First-principles data

With GGA-PBEsol, we obtain for Co1 Cu5 (P-3m1) a lattice parameter a of 2.495 angstrom and a unit-cell parameter c of 12.37 angstrom.

Calculations on Ni3 Pd2 Pt3 Si4 (Pm) with SevenNet-0 (machine-learned potential) (remark: doubtful: it relaxed to a cell whose proportions differ from the given one's by over 8%) yield a formation energy from the elements of -0.63 eV/atom.

Calculations on neutral V(W) in C2 Ti1 W1 (R-3m) (supercell size: 28 atoms, reference: pure elements) with DFT-LDA (remark: doubtful: it includes the strain energy of another functional's geometry) yield an energy of formation of 4.07 eV.

With GGA-PBEsol, we obtain for Hf1 S2 Se2 Ta1 (Pm) a calculated VBM–CBM gap of 0.00 eV.

Calculations on Ag3 N1 O4 (P-43n) with GGA-PBE yield a mean atomic volume of 13.0 Å³/atom.

Calculations on neutral V(As) (site 1 of 6) in Al1 As3 Ga1 In1 (P1) (periodic cell with 24 atoms) with GGA-PBE yield an average outward relaxation of the first-neighbor shell around the defect of -0.086 angstrom and a maximum change in position of a host atom of 0.814 angstrom.

Calculations on the epsilon-Fe(0001) surface (slab thickness = 9.5 Å) with r²SCAN (remark: doubtful) yield a calculated VBM–CBM gap of 0.00 eV. In the lab, bulk Fe (Im-3m) shows a band gap of 0 eV (a metal, no gap).

Calculations on the (001) surface of TiTa2Si6 (C222) (13.1 Å film) with GGA-PBEsol yield an electronic density of states near the Fermi level (within about 0.2 eV) of 0.582 states/eV per atom.

With optB86b-vdW, we obtain for a 2D sheet of S1 Te1 W1 (R3m) (2-layer) a cleavage energy of 0.57 J m-2.

With r2SCAN+D3(BJ)-ATM, we obtain for the C1 N1 Ti2(11-20) surface (R-3m) (slab thickness = 7.5 Å) a γ_surf of 3.69 J m-2.

Calculations on zinc blende BP with GGA-PBEsol (remark: doubtful: it includes the strain energy of another functional's geometry) yield a formation energy from the elements of -0.44 eV/atom. Experimentally, BP (F-43m) has a formation enthalpy of -29 kcal/mol, or -0.629 eV/atom (cubic, 295 K, from violet phosphorus).

Calculations on the Ni1 Si1(010) surface (Pmmn) (slab thickness = 8.1 Å) with BLYP yield a γ_surf of 1.01 J m-2.

With GGA-PBEsol, we obtain for Hg4TeSe3 (P-43m) (remark: doubtful) a polycrystalline shear modulus in the Voigt-Reuss-Hill approximation of 11.40 GPa, a Young's modulus E in the Hill approximation of 31.72 GPa, a Hill-averaged Poisson ratio of 0.391, a polycrystalline longitudinal elastic wave velocity v_l of 2.828 km s⁻¹, a polycrystalline shear wave velocity of 1.196 km s⁻¹ and a Debye temperature from elastic constants of 129.0 K.

Calculations on Se(Bi) in Bi1 Co2 Sb1 Zr2 (R3m) (substituted fraction x = 1/4) with GGA-PBEsol yield a calculated largest spacing between adjacent energy levels near the Fermi level of 1.002 eV and a calculated ε(lowest unoccupied) − ε(highest occupied) of 0.000 eV.

Calculations on the (11-20) surface of K4ZnCSe (R3m) (13.8 Å film) with r2SCAN+SOC yield a calculated VBM–CBM gap of 0.00 eV.

Calculations on the C1 N2 Zr3(001) surface (Immm) (slab thickness = 9.9 Å) with GGA-PBEsol yield a work function φ of 2.64 eV.

Calculations on the Ge2 Hf1 Si2 Ti1(100) surface (C2) (slab thickness = 8.7 Å) with GGA-PBE yield an electronic density of states near the Fermi level (within about 0.2 eV) of 0.484 states/eV per atom.

With HSE, we obtain for the S4 Sn1 Ti1(110) surface (Imma) (slab thickness = 5.0 Å) an electron affinity χ of 4.95 eV.

With WC, we obtain for the Ag1 In1(100) surface (C2/m) (slab thickness = 12.0 Å) (remark: doubtful: it includes the strain energy of another functional's geometry) a γ_surf of 0.72 J m-2.

Calculations on ordered Ba0.1Sr0.1Ca0.8 (P4/m) with PET-OMAD-S (machine-learned potential) yield a formation energy from the elements of 0.01 eV/atom.

Calculations on Zn(Ge) in TiSi2-type TiGe2 (substituted fraction x = 1/24) with GGA-PBEsol yield a lattice parameter a of 4.990 angstrom, a unit cell dimension b of 8.521 angstrom, a unit-cell parameter c of 8.750 angstrom, an average bond length at the dopant site (10 nearest neighbors) of 2.752 angstrom and a relative change in volume per atom of 0.139 %.

With GGA-PBE, we obtain for a 2D sheet of Hf1 Te3 a work function φ of 4.99 eV.

With GGA-PBE, we obtain for neutral Ti(Pt) in Ni1 Pt1 Si2 Ti2 (Pmc2_1) (supercell size: 24 atoms, reference: pure elements) an energy of formation of 1.79 eV.

With GGA-PBEsol, we obtain for a neutral H interstitial in K2TaNbO6 (P4/mmm) (30-atom cell) (remark: doubtful: the moment doesn't fit the electron count, so bands are partly filled on this k-mesh) a M_tot per cell of 0.537 Bohr magnetons and a largest atomic spin magnetic moment of 0.195 Bohr magnetons.

With r2SCAN+SOC, we obtain for Lu(Th) in B4 Th1 Ti1 (Cmmm) (substituted fraction x = 1/4) an electronic density of states near the Fermi level (within about 0.4 eV) of 0.330 states/eV per atom.

With MACE-MPA-0 (machine-learned potential), we obtain for ordered Zr0.5Ti0.5Si (Pm) a formation energy from the elements of -0.83 eV/atom.

With PBE+D3(BJ), we obtain for ordered In0.5Ga0.5S (R3m) a K_0 of 31 GPa.

With GGA-PBEsol, we obtain for the (11-20) surface of Si3GeSn2 (P3m1) (4.1 Å film, hydrogen-capped) an E_vac − E_VBM of 4.98 eV.

Calculations on neutral Y(Sc) in Al1 N3 Sc1 Y1 (P3m1) (supercell size: 24 atoms, reference: pure elements) with GGA-PBEsol (remark: doubtful: it includes the strain energy of another functional's geometry) yield an energy of formation of 0.69 eV.

Calculations on a 2D sheet of ordered MoS1.5Te0.5 with WC yield an E_vac − E_VBM of 5.38 eV.

Calculations on Ca1 Ge2 Pd2 (I4/mmm) with SCAN yield an electronic density of states near the Fermi level (within about 0.4 eV) of 0.484 states/eV per atom.

Calculations on the (11-20) surface of In4NAs3 (R3m) (8.1 Å film) with r²SCAN yield an electron affinity χ of 4.37 eV.